DFT results

the gas-phase ion-pair formation e⁻ + InMe2Cl → InMe2⁺ + Cl⁻ + e⁻ / PBE0-D3(BJ)//ωB97X-D3(BJ) (remark: not checked against measurements) / thermodynamic threshold (T = 0 K): 6.57 eV
gas-phase dissociative electron attachment e⁻ + GeHMe → GeMe⁻ + H / r2SCAN-D4//ωB97X-D3(BJ) (remark: not checked against measurements) / thermodynamic threshold (T = 0 K): 1.86 eV